First-principles data

Crystal & System & Method & Remark & m(HfF) within the atomic spheres at t = 146.69 fs [Bohr magnetons] & m(HfF) within the atomic spheres at t = 186.24 fs [Bohr magnetons] & m(HfF) within the atomic spheres at t = 226.66 fs [Bohr magnetons] & m(HfF) within the atomic spheres at t = 275.3 fs [Bohr magnetons] & m(HfF) within the atomic spheres at t = 327.47 fs [Bohr magnetons] \\
\hline
initially bare monoclinic HfO2(-111), then modified (O replaced by 2 F: 0.8 per nm²) & recoil ejection of HfF from the surface, kick along the outward normal to the group HfF as a whole with ligands that it shared with its neighbours, which has 5 Hf-O, 1 Hf-F and 1 F-Hf bonds to the surface and whose Hf lies 1.23 Å below the highest atom, 1.31 nm² cell at 0 K, one trajectory after a recoil of 19.28 eV & r²SCAN molecular dynamics & may be off, as the trajectory didn't conserve energy well & 0.00 & 0.00 & 0.00 & 0.00 & 0.00 \\